| Compound | Space group | Theory | Result |
|---|---|---|---|
| ordered In₀.₈Al₀.₂P₀.₈Sb₀.₂ | Imm2 | PBEsol | shear modulus (Hill average) 30.05 GPa; Young's modulus (Hill average) 77.96 GPa; Poisson's ratio (Hill average) 0.297; Vickers hardness (empirical estimate) 4.538 GPa; longitudinal speed of sound in a polycrystal 4.709 km/s |
| AlNbNi | F4̄3m | PBEsol | shear modulus (Hill average) 85.41 GPa; Young's modulus (Hill average) 218.1 GPa; elastic constant C11 285.9 GPa; elastic constant C12 101.5 GPa; elastic constant C44 81.18 GPa; Poisson's ratio (Hill average) 0.277 |
| CdPtNiPb | F-43m | SevenNet-0 (machine-learned potential) | shear modulus (Hill average) 7.57 GPa; Young's modulus (Hill average) 22.25 GPa; elastic constant C11 120.6 GPa; elastic constant C12 119.2 GPa; elastic constant C44 22.04 GPa; Poisson's ratio (Hill average) 0.469 |
| CoGaGeRu | F4̄3m | MACE-MPA-0 (machine-learned potential) | shear modulus (Hill average) 58.26 GPa; Young's modulus (Hill average) 159.2 GPa; elastic constant C11 283.8 GPa; elastic constant C12 156.9 GPa; elastic constant C44 55.02 GPa; Poisson's ratio (Hill average) 0.367 |